Computed values

Formula & Space group & System & Theory & Result \\
\hline
diamond-cubic tin & - & at 3 GPa & LDA & electronic DOS in a window of about ±0.2 eV centered on the Fermi energy 0.041 states/eV per atom \\
TiSiN2O & Cc & - & PBEsol & calculated band gap 2.51 eV \\
SnSi7C8 & R3m, rhombohedral & +2% biaxial strain in the (0001) plane & GFN1-xTB (tight binding) & electron effective mass 0.79 m₀ \\
Ta3Ru5B2 & P4/mbm, tetragonal & -1.2% uniaxial strain along [110] & r2SCAN & electronic DOS in a window of about ±0.4 eV centered on the Fermi energy 0.211 states/eV per atom \\